DFT results

## dried amorphous SiO2, with strained, exposed Si and 1.4 free OH per nm², C atom (bonded to 3 H and N; one of 3 alike) of intact adsorbed NMe3, coverage 0.69 per nm²
HSE06 ΔSCF on r2SCAN+rVV10 geometries results
remark: its lab check passed, but had no case like this; one small patch, and a learned potential made the glass; the surface is metastable, as it has a lower form
C 1s BE (vs. E_vac of the adsorbate-free surface, one-point calibration to experiment): 292.42 eV